DFT results

Zn2SiO4-III [Pnma] was studied in HSE06, where its longest distance from O to its first shell of neighbours equals 1.632 Å. Within r²SCAN, HfSnO4 [Cmmm] (+1% biaxial strain in the (001) plane) is found to have a longest distance from O to its first shell of neighbours of 2.101 Å and a strain normal to the (001) plane of -0.624 %. Y<sub>6</sub>C<sub>2</sub>NO<sub>3</sub> [C2/m] (under an applied pressure of 4 GPa) was studied in r²SCAN, where its longest distance from O to its first shell of neighbours equals 2.469 Å and its change in volume equals -2.527 %. CaO<sub>2</sub> [C2/c] (+1% [010] uniaxial strain) was studied in r²SCAN, where its longest distance from O to its first shell of neighbours equals 1.490 Å and its mean transverse strain equals -0.278 %. Within r²SCAN, Bi<sub>2</sub>Ba<sub>2</sub>O<sub>2</sub>S<sub>3</sub> [C2/m] (biaxial ε<sub>∥</sub> = -1.5%, (100) plane) is found to have a longest distance from O to its first shell of neighbours of 2.064 Å and a strain normal to the (100) plane of 1.077 %. SiO2 [C2221] (at 2 GPa) was studied in r²SCAN, where its longest distance from O to its first shell of neighbours equals 1.615 Å and its change in volume equals -8.285 %. Within r²SCAN, Ba<sub>4</sub>P<sub>2</sub>O [Cmce] (biaxial ε<sub>∥</sub> = +0.5%, (001) plane) is found to have a longest distance from O to its first shell of neighbours of 2.986 Å and a strain normal to the (001) plane of -0.546 %. BiSb3O8 [C2] (+2% biaxial strain in the (001) plane) was studied in r²SCAN, where its longest distance from O to its first shell of neighbours equals 2.214 Å and its strain normal to the (001) plane equals -1.569 %. Within HSE06, Ga<sub>2</sub>O<sub>3</sub> [Pbcn] (+2% [001] uniaxial strain) is found to have a longest distance from O to its first shell of neighbours of 2.100 Å and a mean transverse strain of -0.536 %. Within r²SCAN, Ta<sub>2</sub>O<sub>5</sub> [Pmmn] (biaxial ε<sub>∥</sub> = +0.8%, (100) plane) is found to have a longest distance from O to its first shell of neighbours of 2.219 Å and a strain normal to the (100) plane of -0.613 %. Within r²SCAN, Al<sub>2</sub>O<sub>3</sub> [Cmc2<sub>1</sub>] (biaxial ε<sub>∥</sub> = +1%, (001) plane) is found to have a longest distance from O to its first shell of neighbours of 1.808 Å and a strain normal to the (001) plane of -0.572 %. orthorhombic TaLaO<sub>4</sub> (biaxial ε<sub>∥</sub> = -2.4%, (010) plane) was studied in r²SCAN, where its longest distance from O to its first shell of neighbours equals 2.073 Å and its strain normal to the (010) plane equals 2.607 %.